Within HSE06@PBE, C5Si4Sn [P3m1, No. 156] (-0.75% biaxial strain in the (0001) plane) is found to have a calculated minimum direct band gap of 3.374 eV.

Within LDA, CN3Zr4 [Pmmm, No. 47] (remark: doubtful: it includes the strain energy of another functional's geometry) is found to have a heat of formation of -1.96 eV/atom.